According to r²SCAN with HSE06 band edges, a P-site vacancy in Be₂GeSiP₄ (space group I4̄, no. 82) has a number of unpaired electrons (q = +1) of 0.00, a number of unpaired electrons (q = 0) of 1 and a number of unpaired electrons (q = -1) of 0.00.